{"compound": "single platinum atom on the (111) face of gold", "method": "r2SCAN+rVV10", "d_min(adatom–Au) at the lowest-energy adsorption site [angstrom]": 2.58, "adatom z coordinate at its ground-state site, with the clean surface's topmost atom at z = 0 [angstrom]": 1.79, "Bader charge at the lowest-energy site [e]": -0.15, "absolute value of the Hirshfeld-projected spin moment on the adatom, most stable site [μB]": 0.00, "energy cost of moving from the fcc to the hcp hollow [eV]": 0.128}